stannite-type CFTSe, (001) biaxial strain, ε$_∥$ = +1.5%, ε$_⊥$ = 0
functional: GGA-PBEsol
density of states N(E) averaged over approximately E$_F$ ± 0.4 eV: 0.423 states/eV per atom
largest local magnetic moment (spin contribution): 2.969 μB
strain-induced change in total energy: 4.405 meV/atom
direction-averaged in-plane stress σ$_{ip}$ (positive for tension): 2.034 GPa

hexagonal Lu$_3$Mn$_3$Ga$_2$Si (lutetium manganese gallium silicide) [P$\bar{6}$], FM
functional: GGA-PBEsol
magnetization M: 0.84 μB/atom

cubic intermetallic MgLu [Pm$\bar{3}$m], keeping the MgY lattice
functional: r2SCAN meta-GGA
density of states N(E) averaged over approximately E$_F$ ± 0.2 eV: 0.952 states/eV per atom
mean Fermi speed: 4.681 10⁵ m/s

orthorhombic InAuO (indium gold oxide) [Cmme], (001) biaxial strain, ε$_∥$ = -2.25%, ε$_⊥$ = 0
functional: GGA-PBE
average nearest-neighbor distance ⟨d$_{NN}$⟩: 2.133 angstrom
shortest In nearest-neighbour distance: 2.342 angstrom
distance from indium to the furthest atom in its first coordination sphere: 2.342 angstrom

Zn2SSe [P3m1]
functional: DFT-LDA
mean atomic volume: 21.2 Å³ per atom

hexagonal intermetallic MoNi [P$\bar{6}$m2]
functional: GGA-PBEsol
minimum optical phonon frequency ω$_{min}$ at the Γ point (imaginary modes negative): 158.1 cm^-1

corundum-type gallium(III) oxide, +1.2% [11$\bar{2}$0] uniaxial strain
functional: HSE06@PBE
calculated E$_{gap}$: 4.32 eV
experimental value: unstrained Ga2O3 (α, corundum, R-3c): band gap 5.1 eV

orthorhombic ordered W$_{0.75}$Mo$_{0.25}$Se$_2$ [Pmm2], (010) plane strained biaxially by +4.5%
functional: PBE+D3(BJ)
calculated minimum direct band gap: 1.023 eV